{"formula": "BiGaO3/Ba0.5Ca0.5GeO3 on Ba0.5Ca0.5GeO3(001)", "xc": "a dielectric-dependent hybrid + spin-orbit coupling", "remark": "this method failed a lab check: barrier for electrons", "conduction band discontinuity ΔEc (positive if higher in Ba0.5Ca0.5GeO3) [eV]": -2.180}
{"formula": "BaHf0.75Sn0.25O3/PbSnO3 heterojunction, pseudomorphic on PbSnO3(001)", "xc": "a dielectric-dependent hybrid + spin-orbit coupling", "remark": "this method failed a lab check: barrier for electrons", "conduction band discontinuity ΔEc (positive if higher in PbSnO3) [eV]": -2.376}
{"formula": "In0.125Ga0.875N/Al0.5625Ga0.4375N on GaN(0001)", "xc": "HSE06 + spin-orbit coupling", "conduction band discontinuity ΔEc (positive if higher in Al0.5625Ga0.4375N) [eV]": 1.013, "calculated bandgap of In0.125Ga0.875N [eV]": 2.746, "calculated bandgap of Al0.5625Ga0.4375N [eV]": 4.217}
{"formula": "CdSe0.375Te0.625/Cd0.3125Mg0.6875S0.125Te0.875 heterojunction, pseudomorphic on CdTe(110)", "xc": "HSE06 + spin-orbit coupling", "conduction band discontinuity ΔEc (positive if higher in Cd0.3125Mg0.6875S0.125Te0.875) [eV]": 0.780, "valence band discontinuity ΔEv (positive if higher in CdSe0.375Te0.625) [eV]": 0.287, "calculated bandgap of CdSe0.375Te0.625 [eV]": 0.966, "calculated bandgap of Cd0.3125Mg0.6875S0.125Te0.875 [eV]": 2.033}
{"formula": "AlAs0.375Sb0.625/AlSb on GaSb(001)", "xc": "HSE06 + spin-orbit coupling", "conduction band discontinuity ΔEc (positive if higher in AlSb) [eV]": 0.271, "valence band discontinuity ΔEv (positive if higher in AlAs0.375Sb0.625) [eV]": -0.142, "calculated bandgap of AlAs0.375Sb0.625 [eV]": 1.326, "calculated bandgap of AlSb [eV]": 1.456}
{"formula": "In0.6875Al0.3125As0.875P0.125/InAs0.25P0.75 heterojunction, pseudomorphic on InP(001)", "xc": "HSE06 + spin-orbit coupling", "conduction band discontinuity ΔEc (positive if higher in InAs0.25P0.75) [eV]": -0.132, "valence band discontinuity ΔEv (positive if higher in In0.6875Al0.3125As0.875P0.125) [eV]": 0.114, "calculated bandgap of In0.6875Al0.3125As0.875P0.125 [eV]": 1.113, "calculated bandgap of InAs0.25P0.75 [eV]": 1.094}
{"formula": "Ge/Hg0.125Zn0.875Se on GaAs(110)", "xc": "HSE06 + spin-orbit coupling", "remark": "this method failed a lab check: barrier for electrons", "conduction band discontinuity ΔEc (positive if higher in Hg0.125Zn0.875Se) [eV]": -0.109}
{"formula": "InP/In0.6875Ga0.3125As0.5625P0.4375 on InP(001)", "xc": "HSE06 + spin-orbit coupling", "conduction band discontinuity ΔEc (positive if higher in In0.6875Ga0.3125As0.5625P0.4375) [eV]": -0.201, "valence band discontinuity ΔEv (positive if higher in InP) [eV]": -0.299, "calculated bandgap of InP [eV]": 1.384, "calculated bandgap of In0.6875Ga0.3125As0.5625P0.4375 [eV]": 0.884}